First-principles data

When the aqueous cleavage of the Ge-Ge bond of GeH(GeH3)(SiH3)-GeH3 (a cluster model of SiGe) by HF (3 further explicit waters, etchant at 1 mol/L, direct path with no adduct) is calculated with ωB97M-V/SMD//B3LYP-D4 (remark: this method missed its lab check; ωB97M-V's barriers for Ge and SiGe are far above those from measured etch rates), the ΔG‡ at 25 °C (maximum rise in G from the reactants or any prior minimum) is 165.1 kJ mol⁻¹, the per-bond log10 TST rate (rate in s⁻¹) for 1 M etchant at T = 25 °C is -16.1 and the base-10 logarithm of the second-order rate constant per bond in L/(mol·s) from the Eyring equation at 25 °C and infinite dilution is -16.1.
When the gas-phase dissociation TaF(NH2) → TaF + NH2 is calculated with CCSD(T)//ωB97X-D3(BJ) (remark: not checked against measurements; a ground state's spin is unsure; spin-contaminated), the D_0 is 4.42 eV.